Calculated properties

Calculations on Y substituting for Sr in SrBi2O6 (P-31m) (1 in 6) with r2SCAN+SOC yield an energy of substitution of -1.62 eV.

Calculations on Hf substituting for V (site 3 of 5) in V11Ru (C2/m) (1 in 22) with HSE06 yield an energy of substitution of 1.16 eV.

Calculations on P replacing Te (site 1 of 3) in triclinic ordered MoSe1.25Te0.75 (P1) (substituted fraction x = 1/6) with r2SCAN+D3(BJ) yield an energy of substitution of 0.54 eV.

With PBEsol, we obtain for H replacing O in hexagonal zirconium oxide Zr3O (P6_322) (substituted fraction x = 1/6) an energy of substitution of 5.28 eV.

With r2SCAN+SOC, we obtain for Cd replacing Tl in orthorhombic intermetallic Li2Tl (Cmcm) (substituted fraction x = 1/12) an energy of substitution of 0.28 eV.

Calculations on Sn replacing Ge in orthorhombic cobalt nickel germanide CoNiGe4 (Fmmm) (substituted fraction x = 1/16) with BEEF-vdW (remark: doubtful: it includes the strain energy of another functional's geometry) yield an energy of substitution of 0.31 eV.

Calculations on Hf replacing Nb (next to 2 As and 4 P) in triclinic TaNbAsP (P1) (substituted fraction x = 1/12) with r2SCAN (remark: doubtful: it includes the strain energy of another functional's geometry) yield an energy of substitution of -0.42 eV.

With LDA, we obtain for Ge replacing Sn in cubic intermetallic Ti3Sn (Pm-3m) (substituted fraction x = 1/8) (remark: doubtful: it includes the strain energy of another functional's geometry) an energy of substitution of -0.59 eV.